Simulation summary

| formula | symmetry | method | crystal density [g/cc] | energy relative to the most stable decomposition products [meV per atom] | measured |
|---|---|---|---|---|---|
| GaSe | Pa-3 | vdW-DF-cx | 5.47 | 192 | GaSe (hexagonal (lamellar)): density = 5.01 g/cm³ |